| crystal | space group | system | theory | remark | result |
|---|---|---|---|---|---|
| tetragonal Hf5Fe4Pd(110) surface | P4/mmm | 8.7 Å film | HSE12s | - | theoretical band gap 0.0 eV |
| monoclinic ordered Zr0.5Ti0.5Te2 | P2/m | Li dopant on a Ti site (Li(Ti)), 1 in 4 | DFT (r2SCAN) | doubtful: it includes the strain energy of another functional's geometry | substitution energy 1.8 eV |
| cubic WCr4Al | F-43m | neutral W antisite on the Cr site (W(Cr)), 24-atom cell | HISS | - | density of states within about 0.4 eV of the Fermi level 0.342 states/eV per atom |
| tetragonal Fr3LuF6 | I4/m | neutral Fr vacancy (V(Fr)) (6-fold site), 30-atom cell | DFT (r2SCAN) | - | net spin moment of the cell 1 μB; largest spin moment on one atom 0.127 μB |